DFT results

lead cadmium hafnium oxide (PbCd2HfO6) [P21/c]
functional: r2SCAN
net magnetization: 0.0 μ_B/atom

LaAl2 intermetallic [P63/mmc]
functional: r2SCAN
net magnetization: 0.0 μ_B/atom

Li4CdGe2TeSe6 [C2]
functional: r2SCAN
net magnetization: 0.0 μ_B/atom

In4Al2S9 [P21]
functional: r2SCAN+rVV10
net magnetization: 0.0 μ_B/atom

bismuth rhodium telluride (BiRh2Te3) [P21/m]
functional: r2SCAN
net magnetization: 0.0 μ_B/atom

(CO2)3(BCl3) [P1]
functional: r2SCAN+rVV10
net magnetization: 0.0 μ_B/atom

nickel boride (Ni17B8) [Fm-3m]
functional: revTPSS
net magnetization: 0.0 μ_B/atom

Ti12Ga5C6Te [P-6m2]
functional: PBEsol
net magnetization: 0.0 μ_B/atom